Calculated properties

Q: What does RPBE//r2SCAN+rVV10 give for the reaction NH3(g) → NH2* + H* (dissociative adsorption) at two top atoms that face each other across a trough (bare Si and bare Si) on H/Si(110) surface, H-covered everywhere but the reaction site (1.25 nm² slab cell) (remark: r2SCAN+rVV10 missed its lab check on barriers)?
A: The activation barrier relative to the adsorbed state is 0.17 eV, the saddle-point energy relative to the separated reactants is -1.00 eV and the energy barrier of the reverse step is 0.96 eV.

Task: estimate the RPBE//r2SCAN+rVV10 result for the etch step HBr(g) → Br (on 1 Si) + H (on 1 N) (HBr splitting its H-Br bond, starting over Si and N) on clean β-Si3N4(10-10) surface (periodic slab with a lateral area of 1.32 nm²) (remark: not checked against measurements).
Answer: activation barrier relative to the adsorbed reactants 0.24 eV, relative TS energy (separated reactants = 0) -0.07 eV and Ea (reverse) 1.63 eV

Q: What does ωB97M-V//r2SCAN+rVV10 give for the ligand transfer F* + B(CH3)3 → CH3* + BF(CH3)2, which hands CH3 to a top Mg atom (originally bonded to 5 F) on MgF2(110) (lateral cell area of 1.58 nm²) (remark: r2SCAN+rVV10 missed its lab check on barriers; a lower path may exist)?
A: The activation barrier relative to the adsorbed state is 2.25 eV, the transition-state energy vs. reactants at infinite separation is 1.45 eV and the backward barrier from the adsorbed product state is 0.27 eV.

Task: estimate the ωB97M-V//r2SCAN+rVV10 result for the reaction GeCl2(g) + Cl* → GeCl3* (insertion in a surface bond) at a surface Ge atom on chlorine-passivated germanium (110) surface (1.36 nm² slab cell) (remark: not checked against measurements; includes the strain of a crowded layer).
Answer: activation barrier relative to the adsorbed state 1.34 eV, saddle-point energy relative to the separated reactants 0.88 eV, energy barrier of the reverse step 0.23 eV and energetic span δE, max(Ej − Ei) with state j after state i 1.34 eV

Q: What does r2SCAN+rVV10 give for the reaction O-Zr(NMe2)3* + N2H4 → O-Zr(NMe2)2(NHNH2)* + HNMe2 (co-reactant's ligand exchange; following O-H* + Zr(NMe2)4 → O-Zr(NMe2)3* + HNMe2; the grafted Zr is bonded to one O and one OH of the surface) on α-cristobalite SiO2(101) with a single-silanol density of 4.9 nm⁻² (periodic cell with a 1.63 nm² cross section) (remark: this method missed its lab check on barriers; a barrierless path may exist; the starting surface has a lower form)?
A: The energy barrier relative to the adsorbed reactants is 0.69 eV and the relative energy of the TS (separated reactants = 0) is -0.29 eV.

Q: What does HSE06-D3(BJ)//r2SCAN+rVV10 give for the reaction AlMe2(OiPr) → AlMe(OiPr)* + Me* (dissociative adsorption) on bare TiO2(101) in the anatase structure (periodic cell with a 1.16 nm² cross section) (remark: r2SCAN+rVV10 missed its lab check on barriers; a lower path may exist)?
A: The energy barrier relative to the adsorbed reactants is 0.79 eV, the relative energy of the TS (separated reactants = 0) is -1.94 eV and the Ea (reverse) is 1.04 eV.

Task: estimate the HSE06-D3(BJ)//r2SCAN+rVV10 result for the reaction Ge (second layer) + Si (top layer) → Ge (top layer) + Si (second layer) (direct exchange between the top two layers; the two bonded atoms swap places directly, with no adatom or vacancy to help) on clean Si(001)-2×1, strained by −3.0% in its plane (2.22 nm² cell) (remark: not checked against measurements; a bare dimer is flat rather than buckled in some state; its electronic state is in doubt; may be too high, as neighbouring dimers tilt alike at a saddle).
Answer: highest minimum-to-saddle barrier 1.61 eV and Ea,rev (largest minimum-to-saddle rise) 1.97 eV